When Pb4SnTe5 (R-3m) is calculated with HISS+SOC, the theoretical E_gap is 0.2 eV. Measurements on Pb0.8Sn0.2Te (alloy, Fm-3m) find a band gap of 0.21 eV (300 K, p-type, electrolyte contact, near-surface region, capacitance-voltage extrapolation).